Simulation summary

| Compound | Case | Theory | Remark | Result |
|---|---|---|---|---|
| gas-phase ion-pair formation e⁻ + SnCl(OEt) → SnCl⁻ + OEt⁺ (rearranged) + e⁻ | - | B2GP-PLYP-D3(BJ)//ωB97X-D3(BJ) | not checked against measurements | minimum energy thermochemically required for the reaction at 0 K 8.51 eV |
| ionizing collision of an electron with a free MnI(CO)4 molecule producing Mn(CO)4 + I⁺ + 2e | - | r2SCAN-D4//ωB97X-D3(BJ) | not checked against measurements; includes a large, rough spin-orbit shift; a ground state's spin is unsure | minimum energy thermochemically required for the reaction at 0 K 13.17 eV |
| reaction [Al(N(CH3)2)3]2(g) + Ti(N(CH3)2)2Cl2(g) → TiAl(s) + Al(N(CH3)2)Cl2(g) + 1/2 HN(CH3)2(g) + 13/2 CH3NCH2(g) + 3 H2(g) | - | optB88-vdW//rev-vdW-DF2 | this method missed its lab check, putting depositions too far uphill | reaction energy without zero-point or thermal corrections 12.12 eV; reaction Gibbs energy at 200 °C with all gaseous species at partial pressures of 1 bar 4.31 eV; reaction Gibbs energy at 300 °C with all gaseous species at partial pressures of 1 bar 2.93 eV; reaction Gibbs energy at 400 °C with all gaseous species at partial pressures of 1 bar 1.55 eV |
| CsCl-structured RhAl(110) with 1 Si adatom/cell | surface area per cell: 100 Å² | PBEsol + Boltzmann transport | the same calculation in r2SCAN missed its lab check on pure metals; a wider cell would probably scatter more | complement of the specularity parameter, 1 - p (0 for specular scattering) 0.227; thickness-normalized surface resistivity contribution, Δρ·t per surface, thick film, current-direction average 6.29 μΩ cm nm; (ρ_film − ρ0)·t/2 for a thick film with two identical surfaces, j ∥ [001] 6.11 μΩ cm nm; (ρ_film − ρ0)·t/2 for a thick film with two identical surfaces, j ∥ [1-10] 6.41 μΩ cm nm; non-specular (diffuse) scattering cross section per defect 12.5 Å²; defect-induced increase in the resistivity-thickness product, scaled to a defect density of 1 nm⁻² 3.47 μΩ cm nm |